First-principles data

According to PBE, a 2D form of MoSe2 (strained +1% along both in-plane axes) has an ionization potential of 5.37 eV.

According to rVV10, AlAs2B (Amm2, no. 38) has a computed smallest direct gap of 0.746 eV.

At the PET-OMat-S (machine-learned potential) level, IrNi3Sn4 (R3m) shows a volume of 17.5 Å³ per atom.

According to rev-vdW-DF2, GeS2Sn (Cmc21, no. 36) has an energy of formation of -0.46 eV per atom.

At the PBEsol level, HfMo4NbRu2 (P4/mmm, no. 123) shows a computed band gap of 0.00 eV.

At the PBE level, Mg2Cd6S3Se5 (Cm) (-1% biaxial strain in the (001) plane) shows a mean electron mass of 0.12 electron masses.

At the r2SCAN level, Pb8Se7Te (C2/m, no. 12) ((100) plane strained biaxially by -1%) shows a volume of 29.8 Å³ per atom.

According to SevenNet-l3i5 (machine-learned potential), GaGeS4Sb (I-4m2, no. 119) has a lowest optical phonon at the zone centre (negative if imaginary) of -187.7 cm⁻¹.